Task: estimate the r²SCAN+U result for LiAgNiF4 (Imma, No. 74).
Answer: mean atoms-in-molecules (AIM) charge on Li 0.92 e, mean atoms-in-molecules (AIM) charge on Ag 0.75 e, mean atoms-in-molecules (AIM) charge on Ni 1.48 e and mean atoms-in-molecules (AIM) charge on F -0.79 e

Q: What does r²SCAN+rVV10 give for C12H20Cl2CuN4O12 (P-1)?
A: The mean atoms-in-molecules (AIM) charge on N is -0.75 e, the mean atoms-in-molecules (AIM) charge on H is 0.10 e, the mean atoms-in-molecules (AIM) charge on Cu is 1.17 e, the mean atoms-in-molecules (AIM) charge on C is 0.38 e, the mean atoms-in-molecules (AIM) charge on O is -0.95 e and the mean atoms-in-molecules (AIM) charge on Cl is 3.31 e.

Q: What does r2SCAN give for La6CoAu2N (P2_1/c, No. 14)?
A: The mean atoms-in-molecules (AIM) charge on La is 1.21 e, the mean atoms-in-molecules (AIM) charge on Co is -1.49 e, the mean atoms-in-molecules (AIM) charge on Au is -1.98 e and the mean atoms-in-molecules (AIM) charge on N is -1.82 e.

Task: estimate the r2SCAN result for V4AlC2As (P-6m2, No. 187).
Answer: mean atoms-in-molecules (AIM) charge on V 1.19 e, mean atoms-in-molecules (AIM) charge on Al -0.27 e, mean atoms-in-molecules (AIM) charge on C -1.78 e and mean atoms-in-molecules (AIM) charge on As -0.92 e

Task: estimate the r²SCAN+rVV10 result for Na2TlScBr6 (R3, No. 146).
Answer: mean atoms-in-molecules (AIM) charge on Na 0.88 e, mean atoms-in-molecules (AIM) charge on Tl 0.70 e, mean atoms-in-molecules (AIM) charge on Sc 1.94 e and mean atoms-in-molecules (AIM) charge on Br -0.73 e

Q: What does r2SCAN give for Ac2Zr2O7 (Fd-3m, No. 227)?
A: The mean atoms-in-molecules (AIM) charge on Ac is 2.28 e, the mean atoms-in-molecules (AIM) charge on Zr is 2.69 e and the mean atoms-in-molecules (AIM) charge on O is -1.42 e.

Q: What does r2SCAN give for PtGa5 (P2_1/m, No. 11)?
A: The mean atoms-in-molecules (AIM) charge on Pt is -1.38 e and the mean atoms-in-molecules (AIM) charge on Ga is 0.28 e.

Task: estimate the r2SCAN result for Y4TiSi2O9F6 (Cmcm, No. 63).
Answer: mean atoms-in-molecules (AIM) charge on Y 2.37 e, mean atoms-in-molecules (AIM) charge on Ti 2.39 e, mean atoms-in-molecules (AIM) charge on Si 3.31 e, mean atoms-in-molecules (AIM) charge on O -1.51 e and mean atoms-in-molecules (AIM) charge on F -0.81 e

Q: What does r²SCAN+U+rVV10 give for CsSrVBr6 (P312, No. 149)?
A: The mean atoms-in-molecules (AIM) charge on Cs is 0.87 e, the mean atoms-in-molecules (AIM) charge on Sr is 1.59 e, the mean atoms-in-molecules (AIM) charge on V is 1.67 e and the mean atoms-in-molecules (AIM) charge on Br is -0.69 e.

Task: estimate the r2SCAN result for Pt3ZnB (C2/m, No. 12).
Answer: mean atoms-in-molecules (AIM) charge on Pt -0.37 e, mean atoms-in-molecules (AIM) charge on Zn 0.64 e and mean atoms-in-molecules (AIM) charge on B 0.48 e

Task: estimate the r²SCAN+rVV10 result for RbTlGeOSeS (C2/m, No. 12).
Answer: mean atoms-in-molecules (AIM) charge on Rb 0.84 e, mean atoms-in-molecules (AIM) charge on Tl 0.55 e, mean atoms-in-molecules (AIM) charge on Ge 1.71 e, mean atoms-in-molecules (AIM) charge on O -1.30 e, mean atoms-in-molecules (AIM) charge on Se -0.80 e and mean atoms-in-molecules (AIM) charge on S -1.00 e

Q: What does r2SCAN give for CaLa2YRh (P4/mmm, No. 123)?
A: The mean atoms-in-molecules (AIM) charge on Ca is 0.90 e, the mean atoms-in-molecules (AIM) charge on La is 0.62 e, the mean atoms-in-molecules (AIM) charge on Y is 0.49 e and the mean atoms-in-molecules (AIM) charge on Rh is -2.54 e.